Calculated properties

| compound | space group | case | method | remark | result |
|---|---|---|---|---|---|
| amorphous 5:1:6 indium-gallium-zinc oxide | - | O atom (bonded to 1 In and 3 Zn; 3.50 Å from the defect) at an O vacancy holding two H (charge +2; as one H on metal and a hydroxyl; the missing O was bonded to 2 In and 1 Ga; nearest metals Ga at 1.8 Å, In at 2.3 Å, In at 2.4 Å, Zn at 3.4 Å and Zn at 3.7 Å) | HSE06 on r²SCAN geometries | such values missed their lab check; a learned potential made the glass | quadrupole coupling C_Q of ¹⁷O 3.50 MHz |
| gas-phase dissociative electron attachment e⁻ + TiCl3(hmds) → TiCl2(hmds)⁻ + Cl | - | hmds: bis(trimethylsilyl)amido | B2GP-PLYP-D3(BJ)//ωB97X-D3(BJ) | not checked against measurements | thermochemical threshold energy at 0 K 2.80 eV |
| aqueous oxidation of the Si-H bond of Si-H on the dimer of a nine-atom cage cut from Si(100) and capped with H (a cluster model of silicon) by peracetic acid with HF | - | 3 extra waters included explicitly, relative to the preassociated etchant at 1 M, single-step oxidation path | ωB97M-V/C-PCM//B3LYP-D4 | this method missed its lab check | Gibbs energy of the reactant complex relative to the separated reactants (25 °C) 25.8 kJ/mol; Gibbs energy of the transition state relative to the separated reactants (Si-O forms, H-O forms, Si-H breaks, O-O breaks and 4 H transfers, 25 °C) 141.1 kJ/mol; Gibbs energy of the product complex relative to the separated reactants (25 °C) -382.1 kJ/mol |
| Ga vacancy in the interface region of an Al2O3 overlayer on Ga-terminated GaAs(001) | - | 3.2 Å into the GaAs from interface 1, the upper cation-terminated (001) face of GaAs against Al2O3, at a site bonded to 4 As, Fermi level at the VBM of GaAs, against α-Ga | r2SCAN | one site in one model; includes a wider rearrangement of the stack; the defect moves or rebonds away from this site; not converged with the cell's size; not checked against measurements | formation energy (charge +3) 1.65 eV; formation energy (charge +2) 1.73 eV; formation energy (charge +1) 1.65 eV |
| α-quartz SiO2 | P3221 | Zr on Si's site next to interstitial Li, net spin 0 μB at charge +1 and 1 μB at charge 0 | HSE06 | such values missed their lab check | emission width at 0 K (hole capture at charge 0) 0.61 eV |
| 4H-SiC | - | Al_Si–V_C center, h site of C, k site of Si, net magnetization 0 μB in the +1 charge state and 1 μB in the 0 charge state, +1 charge state in a metastable structure | HSE06 + one-dimensional multiphonon theory | other routes probably dominate; such values missed their lab check badly, and real capture can be far faster | direct multiphonon capture cross-section at 300 K (hole capture at charge 0) 2.1e-23 cm²; direct multiphonon capture cross-section at 150 K (hole capture at charge 0) 6.3e-24 cm²; direct multiphonon capture cross-section at 450 K (hole capture at charge 0) 1.1e-22 cm²; direct multiphonon capture coefficient at 300 K (hole capture at charge 0) 1.9e-16 cm³/s; activation energy of the capture cross-section near 300 K (hole capture at charge 0) 0.08 eV |
| clean monoclinic HfO2(-111) slab | - | surface Hf atom (bonded to 6 O, and to F of the adsorbate; 0.9 Å below the adsorbate-free surface's top heavy atom) beside intact adsorbed ClF3, θ = 0.76 nm⁻² | HSE06 ΔSCF on r²SCAN+rVV10 geometries | its lab check passed, but had no case like this; at best metastable, as a reacted form is lower; less sure for a transition metal in a compound | core-level Hf 4f7/2 binding-energy shift (relative to the substrate's own line) -0.02 eV |
| Si(001)/SiO2 interface, model 2 | - | Si dangling bond (backed by three Si, a centre of the Pb family) near the interface, 1.2 Å into the Si from interface 2, total charge 0, reaction: Si-H + NH3 → Si-NH2 + H2 | r2SCAN | one path at one site in one model; the bonds that change differ from those named; not checked against measurements | energy of the initial state relative to the neutral passivated site alone and NH3 in the gas -0.01 eV; energy of the transition state relative to the neutral passivated site alone and NH3 in the gas 1.98 eV |
| a free-standing (101) film of 6 cation layers cut from rutile (P42/mnm) TiO2 | - | 2×1 cell, with 1 × (O replaced by 2 Cl) on each face per 50 Å² cell | r²SCAN+rVV10 | not checked against measurements | polar displacement of the cations relative to the anions in the film's middle (in-plane magnitude) 0.030 Å; polar displacement of the cations relative to the anions in the film's middle (out-of-plane magnitude) 0.000 Å |
| aqueous oxidation of the Ge-Ge bond of Ge(OGeH3)(GeH3)2-GeH3 (a cluster model of germanium under its native oxide) by HO2⁻ | - | 3 extra explicit H2O, [etchant] = 1 M, multistep oxidation pathway | r²SCAN-D4/SMD//B3LYP-D4 | this method missed its lab check; no saddle was found, so a constrained structure stands in for it | Gibbs energy of the first transition state relative to the separated reactants (Ge-O forms, 25 °C) 25.7 kJ/mol |
| reaction HI* → H* + I* on Mo(110) precovered with 1.7 PhEt per nm² | - | 1.75 nm² cell, PhEt: ethylbenzene | harmonic transition-state theory on r²SCAN+rVV10//rev-vdW-DF2 | the same calculation in rev-vdW-DF2 missed its lab check on clean surfaces' barriers; the search may have missed a lower arrangement of the layer; any barrier to entering the layer is left out; the saddle is mainly another motion than the bond's breaking | log10 of the reaction probability per collision from the gas (300 °C, if the layer doesn't block it) 0.0 |
| Ge–H bond oxidation in Ge(GeH3)F2-H (germanium cluster model) by aqueous peracetic acid (PAA) | - | 3 extra explicit H2O, [etchant] = 1 M, multistep oxidation pathway | r²SCAN-D4/SMD//B3LYP-D4 | this method missed its lab check; the change with temperature is unreliable; ωB97M-V's barriers for Ge and SiGe are far above those from measured etch rates | log10 of the Eyring rate per bond in s⁻¹ (80 °C, 1 mol/L of etchant) 1.2 |